Task: estimate the r2SCAN result for ScNi₂Al (Fm3̄m).
Answer: optical absorption per unit volume of a small spherical particle in water between 400 and 700 nm 20 μm²/μm³ and optical absorption per unit volume of a small spherical particle in water between 700 and 1350 nm 7.7 μm²/μm³

Q: What does r²SCAN+rVV10 give for C₁₀H₁₈BF₃NO₃PS (P1̄)?
A: The mean Bader charge on carbon atoms is -0.06 e, the mean Bader charge on hydrogen atoms is 0.07 e, the mean Bader charge on boron atoms is 1.85 e, the mean Bader charge on phosphorus atoms is 1.72 e, the mean Bader charge on oxygen atoms is -1.40 e and the mean Bader charge on nitrogen atoms is -1.58 e.

Task: estimate the r2SCAN result for MgHfN2 (R-3m).
Answer: B0 197 GPa

Q: What does r2SCAN give for TiW (P4/nmm)?
A: The Ti magnetic moment is 0.56 μ_B and the W magnetic moment is -0.05 μ_B.

Q: What does r2SCAN give for BaRh₅P₂ (Immm)?
A: The Bader volume averaged over Ba sites is 22.1 Å3, the Bader volume averaged over Rh sites is 16.6 Å3 and the Bader volume averaged over P sites is 13.1 Å3.

Task: estimate the HSE06 result for CoMnP₄O₁₂ (C2/c).
Answer: calculated band gap 4.82 eV

Q: What does r2SCAN give for Pd₃(AsO₄)₂ (P1̄)?
A: The O 2p PDOS per atom integrated over occupied states is 4.9 and the mean energy of the filled oxygen 2p states measured from the valence band edge is -4.45 eV.

Q: What does r2SCAN give for Zr₂AlC (R3̄m)?
A: The Bader volume averaged over Zr sites is 14.4 Å3, the Bader volume averaged over Al sites is 26.0 Å3 and the Bader volume averaged over C sites is 14.4 Å3.

Q: What does r2SCAN give for BaGa₂Al₄ (Cmmm)?
A: The Ba 5p PDOS per atom integrated over occupied states is 5.9, the centre of gravity of the occupied Ba 5p states with respect to the Fermi energy is -13.84 eV, the Ga 4s PDOS per atom integrated over occupied states is 1.2, the centre of gravity of the occupied Ga 4s states with respect to the Fermi energy is -6.21 eV, the Ga 4p PDOS per atom integrated over occupied states is 2.5 and the centre of gravity of the occupied Ga 4p states with respect to the Fermi energy is -3.06 eV.

Task: estimate the r2SCAN result for CaYIr4 (F-43m).
Answer: EFG Vzz (Ca) 0.00 ×10²¹ V/m² and EFG Vzz (Y) 0.00 ×10²¹ V/m²

Q: What does r²SCAN+rVV10 give for C₆H₈Cl₂N₂Pd (P2/c)?
A: The N 2p PDOS per atom integrated over occupied states is 4.0, the mean energy of the filled nitrogen 2p states measured from the valence band edge is -7.18 eV, the H 1s PDOS per atom integrated over occupied states is 0.6, the mean energy of the filled hydrogen 1s states measured from the valence band edge is -7.02 eV, the Pd 4d PDOS per atom integrated over occupied states is 8.7 and the mean energy of the filled palladium 4d states measured from the valence band edge is -2.36 eV.

Task: estimate the r2SCAN result for SrAg₃O₄ (Pm3̄n).
Answer: Ag 4d PDOS per atom integrated over occupied states 9.4, centre of gravity of the occupied Ag 4d states with respect to the Fermi energy -4.34 eV, O 2p PDOS per atom integrated over occupied states 5.1 and centre of gravity of the occupied O 2p states with respect to the Fermi energy -3.58 eV